Relaxed structures from a DFT study of these cases:
- Mo(C6H6)2 adsorbed on wurtzite CoO(0001) with 5.7 bridging OH per nm² (a model of cobalt's native oxide)
- the reaction Mo(C6H6)2 → Mo(C6H6)* + C6H6 on wurtzite CoO(0001) with 5.7 bridging OH per nm² (a model of cobalt's native oxide)
- the reaction O-H* + Mo(C6H6)2 → O-Mo(C6H6)(C6H6·H)* on wurtzite CoO(0001) with 5.7 bridging OH per nm² (a model of cobalt's native oxide)
- the reaction Mo(C6H6)2 → C12H11Mo* + H* (by C-H scission) on wurtzite CoO(0001) with 5.7 bridging OH per nm² (a model of cobalt's native oxide)

They can include metastable forms and reference structures, such as a clean host or a free molecule. Learned potentials proposed many of the starting structures, and made any amorphous part.

A slab (Co48H16O56), relaxed in r2SCAN+rVV10 with the first 40 atoms held:
120
Lattice="12.7368 0 0 -6.3684 11.0304 0 0 0 30" pbc="T T F"
H 1.754 0.906 6.001
H 8.122 0.905 6.001
H 0.161 3.662 6
H 6.529 3.664 6.001
H -1.429 6.42 6.001
H 4.937 6.42 6.001
H -3.023 9.176 6.001
H 3.343 9.178 6.001
O 1.616 0.842 6.953
O 7.983 0.842 6.953
O 4.662 0.851 7.036
O 11.029 0.853 7.035
O 0.023 3.598 6.952
O 3.07 3.609 7.035
O 6.391 3.6 6.953
O 9.437 3.61 7.036
O -1.568 6.356 6.953
O 1.477 6.366 7.036
O 4.799 6.357 6.953
O 7.845 6.368 7.035
O -3.161 9.113 6.953
O -0.115 9.124 7.035
O 3.206 9.114 6.953
O 6.253 9.126 7.036
Co -0.131 1.685 7.573
Co 6.238 1.686 7.574
Co -1.722 4.443 7.574
Co 4.645 4.444 7.574
Co -3.314 7.199 7.574
Co 3.053 7.201 7.574
Co -4.906 9.958 7.574
Co 1.46 9.959 7.574
Co 3.228 1.888 7.74
Co 9.595 1.89 7.74
Co 1.635 4.645 7.739
Co 8.002 4.647 7.74
Co 0.044 7.403 7.741
Co 6.411 7.405 7.74
Co -1.55 10.16 7.74
Co 4.818 10.162 7.739
O 6.346 1.804 9.515
O -0.106 1.871 9.527
O -1.676 4.642 9.515
O 4.755 4.571 9.524
O 3.164 7.322 9.529
O -3.277 7.403 9.515
O 1.533 10.068 9.508
O -4.808 10.218 9.483
O 3.259 1.823 9.704
O 9.58 1.899 9.714
O 1.642 4.558 9.706
O 7.96 4.666 9.707
O 0.052 7.278 9.699
O 6.347 7.396 9.692
O -1.548 10.09 9.691
O 4.763 10.175 9.695
Co 7.953 0.89 10.096
Co 1.531 1.018 10.134
Co -0.076 3.726 10.135
Co 6.35 3.651 10.144
Co -1.679 6.487 10.145
Co 3.149 9.175 10.12
Co -3.254 9.251 10.13
Co 4.749 6.403 10.207
Co 0.014 9.126 10.342
Co 6.4 9.272 10.28
Co 4.831 0.889 10.395
Co 3.24 3.658 10.4
Co 9.541 3.749 10.4
Co 1.655 6.394 10.413
Co 7.935 6.515 10.409
Co 11.137 0.963 10.457
O 8.06 0.728 12.007
O 1.473 1.151 12.047
O 3.106 9.152 12.045
O -3.321 9.35 12.036
O 6.441 3.454 12.054
O -0.169 3.809 12.053
O 4.799 6.236 12.126
O -1.791 6.563 12.062
O 6.508 9.367 12.209
O 0 8.987 12.32
O 4.92 0.792 12.394
O 3.319 3.582 12.401
O 9.487 3.784 12.408
O 1.748 6.328 12.413
O 7.872 6.583 12.406
O 11.101 0.909 12.492
Co 6.583 1.701 12.815
Co -0.03 7.099 12.848
Co 1.571 9.996 12.753
Co -4.745 10.399 12.818
Co 3.206 1.691 12.879
Co 9.43 1.865 12.854
Co -0.048 2.032 12.864
Co 1.572 4.412 12.874
Co 4.982 4.484 12.884
Co 7.788 4.681 12.873
Co -1.639 4.788 12.853
Co 3.369 7.396 12.876
Co 6.162 7.522 12.888
Co -3.249 7.577 12.852
Co -1.645 9.92 12.901
Co 4.728 9.94 12.874
O 4.726 8.3 13.919
O 2.578 0.386 14.231
O 0.931 3.112 14.239
O -0.645 5.821 14.231
O 7.977 1.881 14.303
O 6.387 4.721 14.287
O -2.28 8.619 14.254
H 8.166 0.336 14.835
H 1.514 2.63 14.836
H -0.066 5.332 14.826
H -1.692 8.133 14.843
O 1.806 10.365 14.768
H -3.233 10.93 14.848
H 7.852 2.618 14.911
H 6.328 5.437 14.928
H 2.639 10.035 15.129

A slab (C6Co48H22MoO56), relaxed in r2SCAN+rVV10 with the first 40 atoms held:
133
Lattice="12.7368 0 0 -6.3684 11.0304 0 0 0 30" pbc="T T F"
H 1.754 0.906 6.001
H 8.122 0.905 6.001
H 0.161 3.662 6
H 6.529 3.664 6.001
H -1.429 6.42 6.001
H 4.937 6.42 6.001
H -3.023 9.176 6.001
H 3.343 9.178 6.001
O 1.616 0.842 6.953
O 7.983 0.842 6.953
O 4.662 0.851 7.036
O 11.029 0.853 7.035
O 0.023 3.598 6.952
O 3.07 3.609 7.035
O 6.391 3.6 6.953
O 9.437 3.61 7.036
O -1.568 6.356 6.953
O 1.477 6.366 7.036
O 4.799 6.357 6.953
O 7.845 6.368 7.035
O -3.161 9.113 6.953
O -0.115 9.124 7.035
O 3.206 9.114 6.953
O 6.253 9.126 7.036
Co -0.131 1.685 7.573
Co 6.238 1.686 7.574
Co -1.722 4.443 7.574
Co 4.645 4.444 7.574
Co -3.314 7.199 7.574
Co 3.053 7.201 7.574
Co -4.906 9.958 7.574
Co 1.46 9.959 7.574
Co 3.228 1.888 7.74
Co 9.595 1.89 7.74
Co 1.635 4.645 7.739
Co 8.002 4.647 7.74
Co 0.044 7.403 7.741
Co 6.411 7.405 7.74
Co -1.55 10.16 7.74
Co 4.818 10.162 7.739
O 6.345 1.791 9.515
O -0.093 1.883 9.521
O -1.681 4.644 9.517
O 4.751 4.557 9.523
O 3.164 7.337 9.536
O -3.273 7.412 9.513
O 1.557 10.05 9.517
O -4.844 10.192 9.496
O 3.236 1.803 9.705
O 9.552 1.909 9.704
O 1.647 4.552 9.702
O 7.952 4.661 9.704
O 0.041 7.278 9.693
O 6.348 7.396 9.69
O -1.555 10.074 9.692
O 4.749 10.19 9.697
Co 7.95 0.875 10.11
Co 6.35 3.637 10.141
Co -0.078 3.732 10.133
Co -1.687 6.488 10.149
Co -3.272 9.257 10.145
Co 1.515 0.989 10.157
Co 4.752 6.395 10.175
Co 3.164 9.178 10.195
Co 0.02 9.126 10.34
Co 6.36 9.263 10.316
Co 4.821 0.878 10.381
Co 11.126 0.99 10.425
Co 3.236 3.638 10.393
Co 9.535 3.751 10.399
Co 1.643 6.392 10.378
Co 7.942 6.512 10.388
O 8.062 0.694 12.02
O 1.434 1.071 12.076
O 6.442 3.441 12.052
O -0.152 3.84 12.05
O 4.837 6.22 12.099
O -1.789 6.573 12.066
O 3.224 9.123 12.14
O -3.351 9.35 12.053
O 0.026 8.994 12.317
O 6.389 9.285 12.258
O 4.911 0.779 12.373
O 11.086 1.057 12.433
O 3.314 3.547 12.393
O 9.488 3.803 12.406
O 1.722 6.317 12.38
O 7.921 6.559 12.382
Co 6.572 1.679 12.805
Co 3.358 7.297 12.775
Co 1.632 9.958 12.778
Co 3.176 1.638 12.859
Co 9.394 1.893 12.865
Co -0.032 2.066 12.859
Co 1.586 4.409 12.862
Co 4.972 4.458 12.867
Co 7.789 4.668 12.874
Co -1.635 4.799 12.855
Co -0.04 7.116 12.855
Co 6.243 7.423 12.92
Co -3.238 7.585 12.877
Co -1.64 9.913 12.876
Co 4.746 10.154 12.925
Co -4.829 10.31 12.887
O 4.673 7.894 14.138
O 2.617 0.327 14.227
O 0.959 3.13 14.243
O -0.643 5.833 14.237
O 7.942 1.899 14.298
O 6.371 4.745 14.272
O -2.258 8.633 14.265
H 8.099 0.298 14.844
H -0.057 5.343 14.824
H -1.655 8.15 14.842
O 1.765 10.334 14.787
H -3.129 10.873 14.783
H 7.797 2.648 14.889
H 1.557 2.683 14.852
H 6.302 5.464 14.909
H 2.667 10.062 15.08
H 0.403 0.707 15.175
Mo 5.171 9.134 15.409
H 10.702 1.027 15.657
C 12.628 0.051 15.864
C 11.252 0.237 16.155
H -4.733 9.832 16.18
C -5.766 10.003 16.449
C 4.207 10.368 17.02
H 3.153 10.491 17.229
C 6.309 9.124 17.344
C 4.924 9.293 17.615
H 6.829 8.257 17.727
H 4.398 8.572 18.225

A slab (C6Co48H22MoO56), relaxed in r2SCAN+rVV10 with the first 40 atoms held:
133
Lattice="12.7368 0 0 -6.3684 11.0304 0 0 0 30" pbc="T T F"
H 1.754 0.906 6.001
H 8.122 0.905 6.001
H 0.161 3.662 6
H 6.529 3.664 6.001
H -1.429 6.42 6.001
H 4.937 6.42 6.001
H -3.023 9.176 6.001
H 3.343 9.178 6.001
O 1.616 0.842 6.953
O 7.983 0.842 6.953
O 4.662 0.851 7.036
O 11.029 0.853 7.035
O 0.023 3.598 6.952
O 3.07 3.609 7.035
O 6.391 3.6 6.953
O 9.437 3.61 7.036
O -1.568 6.356 6.953
O 1.477 6.366 7.036
O 4.799 6.357 6.953
O 7.845 6.368 7.035
O -3.161 9.113 6.953
O -0.115 9.124 7.035
O 3.206 9.114 6.953
O 6.253 9.126 7.036
Co -0.131 1.685 7.573
Co 6.238 1.686 7.574
Co -1.722 4.443 7.574
Co 4.645 4.444 7.574
Co -3.314 7.199 7.574
Co 3.053 7.201 7.574
Co -4.906 9.958 7.574
Co 1.46 9.959 7.574
Co 3.228 1.888 7.74
Co 9.595 1.89 7.74
Co 1.635 4.645 7.739
Co 8.002 4.647 7.74
Co 0.044 7.403 7.741
Co 6.411 7.405 7.74
Co -1.55 10.16 7.74
Co 4.818 10.162 7.739
O 6.356 1.809 9.515
O -0.118 1.862 9.525
O -1.69 4.636 9.516
O 4.747 4.594 9.531
O 3.148 7.33 9.538
O -3.289 7.402 9.512
O 1.562 10.051 9.519
O -4.817 10.21 9.487
O 3.267 1.821 9.7
O 9.57 1.899 9.712
O 1.625 4.526 9.695
O 7.95 4.67 9.707
O 0.021 7.281 9.687
O 6.344 7.401 9.692
O -1.532 10.09 9.689
O 4.744 10.177 9.697
Co 7.955 0.879 10.107
Co 1.529 1.02 10.111
Co -0.097 3.712 10.14
Co 6.341 3.658 10.145
Co -1.699 6.479 10.146
Co -3.243 9.253 10.103
Co 4.741 6.426 10.207
Co 3.159 9.167 10.202
Co 0.03 9.124 10.347
Co 6.376 9.274 10.277
Co 4.842 0.889 10.391
Co 3.235 3.657 10.391
Co 9.526 3.745 10.405
Co 1.618 6.374 10.354
Co 7.928 6.516 10.419
Co 11.123 0.962 10.469
O 8.068 0.693 12.018
O 1.488 1.177 12.021
O -3.291 9.337 12.012
O 6.414 3.461 12.057
O -0.202 3.792 12.058
O -1.81 6.548 12.061
O 3.236 9.099 12.146
O 4.824 6.328 12.152
O 6.489 9.379 12.215
O 1.66 6.26 12.33
O 0.041 8.974 12.32
O 4.932 0.783 12.385
O 3.324 3.605 12.392
O 9.459 3.784 12.411
O 7.865 6.59 12.41
O 11.093 0.935 12.488
Co -4.708 10.412 12.735
Co 6.592 1.701 12.804
Co 3.281 7.262 12.837
Co -3.257 7.57 12.844
Co 1.646 9.954 12.768
Co 3.228 1.707 12.857
Co 9.42 1.861 12.868
Co -0.051 2.016 12.855
Co 1.544 4.374 12.859
Co 4.974 4.526 12.881
Co 7.764 4.69 12.88
Co -1.664 4.778 12.864
Co -0.059 7.091 12.862
Co 6.158 7.577 12.91
Co -1.611 9.904 12.881
Co 4.801 9.961 12.986
O 2.595 0.397 14.193
O 0.935 3.077 14.236
O -0.678 5.818 14.243
O -2.285 8.622 14.245
O 7.96 1.903 14.298
O 6.355 4.787 14.286
H 1.54 2.602 14.817
H -0.084 5.349 14.839
H 6.258 5.606 14.795
O 3.192 7.62 14.763
O 1.646 10.343 14.784
H -3.203 10.945 14.803
H 8.071 0.305 14.853
H 7.832 2.652 14.891
H -1.707 8.146 14.852
H -4.767 8.954 14.9
H -6.151 11.019 15.026
H 2.464 9.956 15.145
Mo 4.75 8.35 15.208
C 7.099 8.99 15.545
C 6.31 10.147 15.607
H 7.359 6.942 16.222
C 6.745 7.83 16.283
C 5.155 10.188 16.443
H 10.933 0.06 16.506
C 5.672 7.905 17.209
C 4.898 9.086 17.306
H 5.392 7.032 17.783
H 4.024 9.098 17.944

A slab (C12Co48H28MoO56), relaxed in r2SCAN+rVV10 with the first 40 atoms held:
145
Lattice="12.7368 0 0 -6.3684 11.0304 0 0 0 30" pbc="T T F"
H 1.754 0.906 6.001
H 8.122 0.905 6.001
H 0.161 3.662 6
H 6.529 3.664 6.001
H -1.429 6.42 6.001
H 4.937 6.42 6.001
H -3.023 9.176 6.001
H 3.343 9.178 6.001
O 1.616 0.842 6.953
O 7.983 0.842 6.953
O 4.662 0.851 7.036
O 11.029 0.853 7.035
O 0.023 3.598 6.952
O 3.07 3.609 7.035
O 6.391 3.6 6.953
O 9.437 3.61 7.036
O -1.568 6.356 6.953
O 1.477 6.366 7.036
O 4.799 6.357 6.953
O 7.845 6.368 7.035
O -3.161 9.113 6.953
O -0.115 9.124 7.035
O 3.206 9.114 6.953
O 6.253 9.126 7.036
Co -0.131 1.685 7.573
Co 6.238 1.686 7.574
Co -1.722 4.443 7.574
Co 4.645 4.444 7.574
Co -3.314 7.199 7.574
Co 3.053 7.201 7.574
Co -4.906 9.958 7.574
Co 1.46 9.959 7.574
Co 3.228 1.888 7.74
Co 9.595 1.89 7.74
Co 1.635 4.645 7.739
Co 8.002 4.647 7.74
Co 0.044 7.403 7.741
Co 6.411 7.405 7.74
Co -1.55 10.16 7.74
Co 4.818 10.162 7.739
O 6.34 1.773 9.511
O -0.079 1.88 9.507
O 4.732 4.527 9.52
O -1.668 4.654 9.516
O 3.193 7.306 9.504
O -3.252 7.408 9.521
O 1.563 10.039 9.514
O -4.844 10.172 9.518
O 3.237 1.809 9.71
O 9.533 1.916 9.702
O 1.661 4.569 9.688
O 7.944 4.678 9.701
O 0.061 7.31 9.702
O 6.372 7.437 9.703
O -1.528 10.064 9.711
O 4.783 10.194 9.698
Co 7.943 0.858 10.119
Co 6.347 3.625 10.111
Co -0.046 3.737 10.094
Co 4.783 6.376 10.129
Co 3.185 9.151 10.111
Co 1.522 0.987 10.156
Co -1.653 6.498 10.156
Co -3.25 9.256 10.152
Co 4.817 0.876 10.394
Co 11.125 1.008 10.383
Co 3.208 3.643 10.44
Co 9.533 3.768 10.384
Co 1.665 6.401 10.379
Co 7.952 6.524 10.396
Co 0.053 9.135 10.417
Co 6.364 9.284 10.397
O 8.009 0.642 12.022
O 6.439 3.41 12.011
O -0.082 3.77 11.996
O 4.91 6.179 12.032
O 3.292 8.984 12.013
O 1.425 1.098 12.076
O -1.71 6.596 12.087
O -3.343 9.353 12.077
O 1.798 6.353 12.339
O 4.87 0.782 12.396
O 11.056 1.072 12.382
O 3.21 3.573 12.431
O 9.501 3.832 12.381
O 7.933 6.576 12.402
O 0.123 9.025 12.422
O 6.327 9.356 12.396
Co -1.542 4.779 12.747
Co 6.544 1.665 12.832
Co 9.329 1.898 12.815
Co -0.069 2.061 12.845
Co 4.943 4.401 12.804
Co 7.768 4.652 12.848
Co 3.445 7.238 12.798
Co 1.796 9.931 12.848
Co 3.152 1.681 12.888
Co 0.049 7.097 12.902
Co 6.224 7.431 12.865
Co -3.192 7.574 12.854
Co -1.596 9.909 12.873
Co 4.607 10.194 12.874
Co -4.804 10.358 12.864
Co 1.466 4.523 13.104
O -0.223 5.517 14.061
O 7.922 1.959 14.238
O 6.346 4.683 14.234
O 4.794 7.541 14.239
O 2.515 0.387 14.272
O -2.209 8.615 14.263
O 3.171 10.261 14.263
O 0.773 3.037 14.42
H 3.678 5.372 14.595
H 10.054 3.232 14.708
H 9.373 0.003 14.816
H 1.437 2.479 14.848
H 7.773 2.727 14.803
H 6.21 5.421 14.839
H -1.571 8.178 14.838
H 4.651 8.305 14.81
H -2.85 5.666 14.935
H -3.257 10.938 14.857
C 3.062 4.866 15.338
H 4.313 3.161 15.431
H 1.833 6.649 15.533
C 10.459 3.71 15.59
C -2.403 5.09 15.746
C 3.421 3.657 15.801
Mo -0.133 4.534 15.919
C 1.95 5.629 15.89
H 11.262 1.856 16.449
H 2.273 2.027 16.608
C -1.55 2.93 16.551
C -1.758 5.796 16.801
C 2.642 3.021 16.905
H -1.882 6.862 16.93
C 1.489 5.298 17.187
C 1.513 3.888 17.432
H 3.332 2.802 17.736
C -1.236 3.578 17.773
C -1.247 4.977 17.862
H 1.222 6.045 17.924
H 1.173 3.57 18.41
H -0.804 3 18.577
H -0.851 5.451 18.75

A slab (C12Co48H28MoO56), relaxed in r2SCAN+rVV10 with the first 40 atoms held:
145
Lattice="12.7368 0 0 -6.3684 11.0304 0 0 0 30" pbc="T T F"
H 1.754 0.906 6.001
H 8.122 0.905 6.001
H 0.161 3.662 6
H 6.529 3.664 6.001
H -1.429 6.42 6.001
H 4.937 6.42 6.001
H -3.023 9.176 6.001
H 3.343 9.178 6.001
O 1.616 0.842 6.953
O 7.983 0.842 6.953
O 4.662 0.851 7.036
O 11.029 0.853 7.035
O 0.023 3.598 6.952
O 3.07 3.609 7.035
O 6.391 3.6 6.953
O 9.437 3.61 7.036
O -1.568 6.356 6.953
O 1.477 6.366 7.036
O 4.799 6.357 6.953
O 7.845 6.368 7.035
O -3.161 9.113 6.953
O -0.115 9.124 7.035
O 3.206 9.114 6.953
O 6.253 9.126 7.036
Co -0.131 1.685 7.573
Co 6.238 1.686 7.574
Co -1.722 4.443 7.574
Co 4.645 4.444 7.574
Co -3.314 7.199 7.574
Co 3.053 7.201 7.574
Co -4.906 9.958 7.574
Co 1.46 9.959 7.574
Co 3.228 1.888 7.74
Co 9.595 1.89 7.74
Co 1.635 4.645 7.739
Co 8.002 4.647 7.74
Co 0.044 7.403 7.741
Co 6.411 7.405 7.74
Co -1.55 10.16 7.74
Co 4.818 10.162 7.739
O -0.083 1.886 9.508
O 6.321 1.851 9.534
O 4.743 4.544 9.537
O -1.661 4.689 9.494
O 3.211 7.259 9.528
O -3.269 7.424 9.51
O -4.879 10.143 9.519
O 1.572 10.068 9.509
O 3.22 1.755 9.698
O 9.521 1.892 9.684
O 1.628 4.555 9.687
O 7.923 4.674 9.704
O 0.059 7.326 9.7
O 6.308 7.402 9.707
O -1.525 10.09 9.703
O 4.766 10.175 9.693
Co 7.906 0.89 10.13
Co -0.087 3.735 10.111
Co -1.666 6.524 10.143
Co 3.169 9.124 10.096
Co -3.251 9.272 10.125
Co 1.499 0.955 10.152
Co 3.21 3.606 10.295
Co 6.319 3.675 10.274
Co 9.54 3.757 10.296
Co 4.777 6.335 10.303
Co 4.833 0.893 10.406
Co 11.116 0.995 10.36
Co 1.649 6.394 10.365
Co 7.925 6.538 10.369
Co 0.058 9.163 10.389
Co 6.332 9.242 10.399
O 7.951 0.697 12.03
O -0.187 3.792 12.016
O 3.243 8.957 12.003
O -3.305 9.41 12.037
O 1.388 1.023 12.07
O -1.753 6.616 12.061
O 6.489 3.627 12.185
O 4.902 6.121 12.229
O 11.06 1.063 12.347
O 3.089 3.41 12.319
O 9.628 3.76 12.264
O 1.682 6.306 12.345
O 4.91 0.84 12.413
O 7.902 6.705 12.354
O 0.115 9.073 12.386
O 6.268 9.311 12.394
Co 8.057 4.773 12.713
Co 9.346 1.893 12.835
Co -0.074 2.028 12.85
H 3.832 3.82 12.814
Co -1.597 4.83 12.827
Co 3.372 7.203 12.776
Co -3.208 7.638 12.835
Co 1.778 9.983 12.823
Co 4.576 10.204 12.811
Co -4.851 10.265 12.838
Co 3.128 1.487 12.915
Co 6.563 1.82 12.893
Co 1.425 4.415 12.94
Co -0.013 7.182 12.867
Co -1.582 9.961 12.886
Co 6.172 7.424 13.005
Co 5.595 4.774 13.554
H 2.623 5.542 14.209
O -0.619 5.857 14.225
O -2.226 8.655 14.246
O 3.155 10.293 14.227
O 2.477 0.234 14.274
O 7.993 2.012 14.261
O 0.804 3.08 14.268
O 4.571 7.77 14.34
O 7.382 4.698 14.516
H 4.378 8.674 14.649
H 7.921 2.868 14.716
H 9.381 0.033 14.791
H -1.647 8.162 14.838
H 1.405 2.665 14.897
H -0.081 5.379 14.867
H -3.321 10.783 14.884
C 4.364 4.534 15.038
C 3.101 5.191 15.128
H 7.479 5.433 15.131
H -4.618 8.519 15.262
H 6.537 10.447 15.411
C 7.245 8.464 15.909
C 6.355 9.544 15.982
Mo 4.685 6.453 16.051
H 5.972 3.759 16.332
C 5.027 4.289 16.313
C 2.603 5.794 16.315
H 1.704 6.4 16.304
H 7.859 6.581 16.729
C 7.076 7.334 16.71
C 5.253 9.433 16.827
H 4.531 10.24 16.88
C 4.441 4.698 17.533
C 3.298 5.524 17.538
C 5.056 8.302 17.631
C 6.019 7.24 17.666
H 4.258 8.315 18.364
H 4.974 4.53 18.463
H 2.954 5.971 18.463
H 6.122 6.609 18.539

A slab (C6Co48H22MoO56), relaxed in r2SCAN+rVV10 with the first 40 atoms held:
133
Lattice="12.7368 0 0 -6.3684 11.0304 0 0 0 30" pbc="T T F"
H 1.754 0.906 6.001
H 8.122 0.905 6.001
H 0.161 3.662 6
H 6.529 3.664 6.001
H -1.429 6.42 6.001
H 4.937 6.42 6.001
H -3.023 9.176 6.001
H 3.343 9.178 6.001
O 1.616 0.842 6.953
O 7.983 0.842 6.953
O 4.662 0.851 7.036
O 11.029 0.853 7.035
O 0.023 3.598 6.952
O 3.07 3.609 7.035
O 6.391 3.6 6.953
O 9.437 3.61 7.036
O -1.568 6.356 6.953
O 1.477 6.366 7.036
O 4.799 6.357 6.953
O 7.845 6.368 7.035
O -3.161 9.113 6.953
O -0.115 9.124 7.035
O 3.206 9.114 6.953
O 6.253 9.126 7.036
Co -0.131 1.685 7.573
Co 6.238 1.686 7.574
Co -1.722 4.443 7.574
Co 4.645 4.444 7.574
Co -3.314 7.199 7.574
Co 3.053 7.201 7.574
Co -4.906 9.958 7.574
Co 1.46 9.959 7.574
Co 3.228 1.888 7.74
Co 9.595 1.89 7.74
Co 1.635 4.645 7.739
Co 8.002 4.647 7.74
Co 0.044 7.403 7.741
Co 6.411 7.405 7.74
Co -1.55 10.16 7.74
Co 4.818 10.162 7.739
O 6.333 1.756 9.518
O -0.063 1.904 9.516
O 4.746 4.528 9.515
O -1.674 4.661 9.513
O 3.127 7.283 9.52
O -3.292 7.42 9.52
O -4.816 10.145 9.535
O 1.622 10.078 9.495
O 3.249 1.786 9.708
O 9.562 1.93 9.699
O 1.646 4.557 9.711
O 7.934 4.652 9.694
O 0.061 7.3 9.686
O 6.305 7.432 9.69
O -1.564 10.068 9.701
O 4.79 10.2 9.701
Co 7.964 0.89 10.118
Co 1.529 0.973 10.144
Co 6.342 3.605 10.127
Co 4.728 6.372 10.145
Co -1.673 6.517 10.105
Co 3.205 9.132 10.115
Co -0.075 3.749 10.154
Co -3.243 9.236 10.248
Co 7.897 6.512 10.339
Co 0.065 9.16 10.278
Co 4.824 0.858 10.435
Co 11.145 1.017 10.392
Co 3.228 3.622 10.399
Co 9.533 3.774 10.388
Co 1.617 6.386 10.442
Co 6.369 9.274 10.39
O 8.078 0.711 12.019
O 6.418 3.397 12.032
O 4.776 6.151 12.048
O -1.736 6.675 12.011
O 3.347 8.927 12.016
O 1.416 1.057 12.064
O -0.184 3.888 12.076
O 0.242 9.143 12.23
O -3.214 9.299 12.202
O 7.787 6.538 12.313
O 4.893 0.739 12.43
O 11.098 1.09 12.389
O 3.285 3.51 12.398
O 9.489 3.863 12.388
O 1.631 6.306 12.447
O 6.355 9.316 12.388
Co 6.564 1.652 12.836
Co -0.032 2.093 12.844
Co 7.74 4.645 12.847
Co -1.656 4.928 12.779
Co -3.3 7.473 12.818
Co 1.901 9.987 12.779
Co 4.658 10.191 12.844
Co 3.168 1.605 12.88
Co 9.386 1.947 12.864
Co 1.57 4.409 12.875
Co 4.951 4.408 12.854
Co 3.318 7.18 12.863
Co -0.05 7.407 12.919
Co 6.117 7.399 12.857
Co -1.447 9.808 12.947
Co -4.768 10.305 12.855
O 7.947 1.98 14.248
O 3.237 10.271 14.238
O 2.531 0.32 14.256
O 0.917 3.138 14.253
O 6.334 4.722 14.261
O -0.819 6.009 14.319
O 4.714 7.492 14.263
H 9.471 0.011 14.801
H 7.787 2.725 14.839
H -0.147 5.52 14.811
H 6.188 5.496 14.818
O -3.197 7.404 14.771
H 4.599 8.274 14.816
H -3.211 10.831 14.775
H 1.498 2.66 14.854
H 0.386 10.675 14.898
H -3.343 6.513 15.111
Mo -1.215 8.001 15.119
H 1.807 8.706 15.444
C -0.003 9.887 15.537
C 0.827 8.803 15.895
H -1.827 10.996 16.007
C -1.292 10.067 16.151
C 0.294 7.766 16.693
H 0.884 6.879 16.893
C -1.741 9.106 17.076
C -0.994 7.93 17.32
H -2.737 9.196 17.492
H -1.388 7.157 17.967

A slab (C6Co48H22MoO56), relaxed in r2SCAN+rVV10 with the first 40 atoms held:
133
Lattice="12.7368 0 0 -6.3684 11.0304 0 0 0 30" pbc="T T F"
H 1.754 0.906 6.001
H 8.122 0.905 6.001
H 0.161 3.662 6
H 6.529 3.664 6.001
H -1.429 6.42 6.001
H 4.937 6.42 6.001
H -3.023 9.176 6.001
H 3.343 9.178 6.001
O 1.616 0.842 6.953
O 7.983 0.842 6.953
O 4.662 0.851 7.036
O 11.029 0.853 7.035
O 0.023 3.598 6.952
O 3.07 3.609 7.035
O 6.391 3.6 6.953
O 9.437 3.61 7.036
O -1.568 6.356 6.953
O 1.477 6.366 7.036
O 4.799 6.357 6.953
O 7.845 6.368 7.035
O -3.161 9.113 6.953
O -0.115 9.124 7.035
O 3.206 9.114 6.953
O 6.253 9.126 7.036
Co -0.131 1.685 7.573
Co 6.238 1.686 7.574
Co -1.722 4.443 7.574
Co 4.645 4.444 7.574
Co -3.314 7.199 7.574
Co 3.053 7.201 7.574
Co -4.906 9.958 7.574
Co 1.46 9.959 7.574
Co 3.228 1.888 7.74
Co 9.595 1.89 7.74
Co 1.635 4.645 7.739
Co 8.002 4.647 7.74
Co 0.044 7.403 7.741
Co 6.411 7.405 7.74
Co -1.55 10.16 7.74
Co 4.818 10.162 7.739
O 6.387 1.808 9.492
O -0.04 1.856 9.528
O 4.728 4.532 9.516
O -1.658 4.646 9.526
O -3.234 7.348 9.535
O 3.144 7.294 9.519
O -4.817 10.126 9.54
O 1.558 10.05 9.518
O 3.193 1.799 9.689
O 9.578 1.896 9.695
O 1.647 4.576 9.706
O 7.928 4.657 9.685
O 0.041 7.338 9.722
O 6.33 7.427 9.695
O -1.565 10.074 9.696
O 4.776 10.169 9.706
Co 7.969 0.875 10.112
Co 6.333 3.637 10.145
Co -0.048 3.715 10.115
Co 4.745 6.374 10.135
Co 3.168 9.143 10.124
Co 1.535 0.93 10.23
Co -1.637 6.471 10.22
Co -3.235 9.192 10.185
Co 4.827 0.916 10.293
Co 9.52 3.749 10.335
Co 7.916 6.5 10.348
Co 11.155 0.981 10.396
Co 3.216 3.618 10.412
Co 1.622 6.404 10.405
Co 0.023 9.178 10.403
Co 6.364 9.265 10.401
O 8.057 0.695 12.012
O 6.396 3.44 12.045
O -0.136 3.774 12.04
O 4.807 6.171 12.043
O 3.245 8.943 12.033
O -3.186 9.111 12.123
O 4.952 0.903 12.239
O 1.458 0.959 12.179
O -1.595 6.497 12.181
O 9.394 3.786 12.316
O 7.809 6.542 12.327
O 11.101 1.051 12.401
O 3.245 3.575 12.399
O 1.642 6.326 12.426
O 0.034 9.201 12.418
O 6.317 9.312 12.409
Co 3.197 1.663 12.833
Co 6.582 1.702 12.844
Co -1.694 4.646 12.782
Co 3.347 7.19 12.833
Co -3.23 7.339 12.84
Co 1.783 9.989 12.808
Co -1.653 10.118 12.827
Co -4.722 10.166 12.821
Co 9.381 1.894 12.863
Co -0.004 2.011 12.861
Co 1.541 4.427 12.872
Co 4.926 4.431 12.876
Co 7.72 4.652 12.875
Co 0.015 7.314 12.915
Co 6.138 7.405 12.873
Co 4.6 10.165 12.875
O -3.162 10.929 14.032
O 7.957 1.969 14.26
O 0.901 3.139 14.299
O 6.31 4.742 14.282
O 4.708 7.498 14.269
O 3.151 10.237 14.253
O -1.139 4.878 14.667
H 7.832 2.729 14.841
H -0.409 4.24 14.831
H 6.175 5.511 14.847
O -2.94 6.951 14.766
H 1.863 7.938 14.828
H 4.568 8.279 14.818
H 3.014 11.001 14.826
H 1.535 2.741 14.906
H -3.182 11.002 14.987
H 0.061 9.66 15.074
Mo -0.971 6.758 15.397
H -3.538 7.415 15.359
C 1.058 7.767 15.536
C 0.039 8.777 15.7
H 1.844 5.885 16.227
C 1.103 6.658 16.398
C -0.893 8.653 16.746
H -1.677 9.395 16.85
C 0.021 6.421 17.291
C -0.974 7.453 17.485
H -0.022 5.515 17.879
H -1.766 7.304 18.207
